Formula	Symmetry	System	Functional	Remark	Result
Fe₃CoMnNi	P4mm, #99	(001) biaxial strain, ε = +0.8%	MEAM (force field)	-	strain energy 0.636 meV per atom; mean biaxial stress (tension positive) 1.093 GPa
GeS₂	P4₂/nmc, #137	+1% [001] uniaxial strain	r²SCAN+D3(BJ)	-	strain energy 0.171 meV per atom; uniaxial stress (tension positive) 0.243 GPa
ZnCdHg₄S₂Se₄	Cm, #8	(100) biaxial strain, ε = +3%	vdW-DF2	-	strain energy 8.806 meV per atom; mean biaxial stress (tension positive) 1.562 GPa
β-GaS	P63/mmc	+6.75% shear strain between [11-20] and [1-100]	PET-MAD-S 1.6+D3(BJ) (machine-learned potential)	-	strain energy 12.22 meV per atom; stress in shear 2.755 GPa
Cu3PSe4	Pmn21	-3% biaxial strain in the (001) plane	r2SCAN	doubtful	strain energy 17.67 meV per atom
In₂Al₂BP₅	Cm, #8	(010) biaxial strain, ε = +2.4%	GFN1-xTB (tight binding)	-	strain energy 10.54 meV per atom; mean biaxial stress (tension positive) 3.303 GPa
Mn₂CoAl₃	P4/mmm, #123	under biaxial strain of +3% in the (001) plane, other dimensions fixed	PBEsol	-	strain energy 23.95 meV per atom; mean biaxial stress (tension positive) 9.860 GPa
Fe13Ge3	Pm-3m	-1.5% uniaxial strain along [111]	PBEsol	doubtful	strain energy 2.835 meV per atom
Rh₄CuAl₅	P4/mmm, #123	(001) biaxial strain, ε = -2.4%	BLYP	-	strain energy 14.12 meV per atom; mean biaxial stress (tension positive) -6.314 GPa
LiZn2GaS4	I-42m	-1.6% biaxial strain in the (100) plane	MACE-MPA-0+D3(BJ) (machine-learned potential)	-	strain energy 2.315 meV per atom; mean biaxial stress (tension positive) -1.211 GPa
NpSi₂	C2/c, #15	+3.6% strain along [010], no Poisson relaxation	MACE-MPA-0 (machine-learned potential)	-	strain energy 14.14 meV per atom; uniaxial stress (tension positive) 6.528 GPa
BaZnPb₂	I4/mmm, #139	+1.5% [110] uniaxial strain	MACE-MPA-0 (machine-learned potential)	-	strain energy 0.649 meV per atom; uniaxial stress (tension positive) 0.438 GPa
Co₃Ni	P6₃/mmc, #194	-2.4% strain along [11̄00], no Poisson relaxation	MEAM (force field)	-	strain energy 7.377 meV per atom; uniaxial stress (tension positive) -9.214 GPa
Ca₃ScAu₄	P4/mmm, #123	(001) biaxial strain, ε = -3%	r2SCAN	doubtful	strain energy 11.88 meV per atom
wolframite-type ScTaO₄	-	-2.4% [010] uniaxial strain	r2SCAN	-	strain energy 3.996 meV per atom; uniaxial stress (tension positive) -4.260 GPa
FeAg₃F₇	Cmmm, #65	+3.6% shear, axes [100] and [001]	SevenNet-0 (machine-learned potential)	-	strain energy 0.638 meV per atom; stress in shear 0.376 GPa
alpha-cristobalite SiO₂	-	+1.5% shear, axes [001] and [110]	non-SCC DFTB (tight binding)	-	strain energy 0.673 meV per atom; stress in shear 1.065 GPa
Cs₂NaScCl₆ double perovskite	Fm3̄m, #225	(001) biaxial strain, ε = +1%	PBEsol	-	strain energy 0.824 meV per atom; mean biaxial stress (tension positive) 0.453 GPa
Ga3B3As4Sb2	P3m1	-3.6% biaxial strain in the (0001) plane, other dimensions held	PET-MAD-S 1.6 (machine-learned potential)	-	strain energy 31.37 meV per atom; mean biaxial stress (tension positive) -7.779 GPa
RbAuF6	R-3	+0.5% biaxial strain in the (0001) plane	PBEsol	-	strain energy -0.215 meV per atom; mean biaxial stress (tension positive) 0.166 GPa
TiNbN₂	P4/mmm, #123	(001) biaxial strain, ε = +0.8%	vdW-DF-cx	doubtful	strain energy 2.614 meV per atom
1T-PtS₂	-	(101̄0) biaxial strain, ε = +3%	LDA	-	strain energy 12.74 meV per atom; mean biaxial stress (tension positive) 3.901 GPa
LaLuO₃	P3m1, #156	under biaxial strain of +1.6% in the (112̄0) plane, other dimensions fixed	PET-OMat-S (machine-learned potential)	-	strain energy 5.457 meV per atom; mean biaxial stress (tension positive) 3.595 GPa
Bi₄SSeTe₄	R3m, #160	-2% [112̄0] uniaxial strain	GFN1-xTB (tight binding)	-	strain energy 0.806 meV per atom; uniaxial stress (tension positive) -0.599 GPa